Calculations on an O atom (bonded to 1 In, 1 Ga and 1 Zn; 2.11 Å from the defect) at an O vacancy (charge +2; the missing O was bonded to 2 In, 1 Ga and 1 Zn; nearest metals Zn at 1.9 Å, Ga at 2.0 Å, In at 2.3 Å, In at 3.1 Å and In at 3.6 Å) in low-density amorphous structure of InGaZnO4 at 5.24 grams per cubic centimetre with DFT-r2SCAN (remark: such values missed their lab check; a learned potential made the glass; includes a lasting rearrangement of the glass) yield a ¹⁷O C_Q of 4.56 MHz and an EFG tensor asymmetry of 0.57.